Computed values

When the recoil ejection of F from the surface of (-111) surface of monoclinic HfO2, originally clean, then dosed with 1.5 HF per nm² (F atom 0.07 Å below the topmost atom, with 1 F-Hf bond to the surface, 8.014 eV recoil along the outward surface normal, 1.31 nm² cell, 0 K, single trajectory) is calculated with r2SCAN molecular dynamics, the perpendicular kinetic energy E⊥ of F at 6.14 fs is 6.84 eV, the perpendicular kinetic energy E⊥ of F at 12.94 fs is 5.40 eV, the perpendicular kinetic energy E⊥ of F at 19.26 fs is 4.48 eV, the perpendicular kinetic energy E⊥ of F at 27.61 fs is 3.70 eV, the perpendicular kinetic energy E⊥ of F at 36.56 fs is 3.16 eV and the perpendicular kinetic energy E⊥ of F at 45.56 fs is 2.82 eV.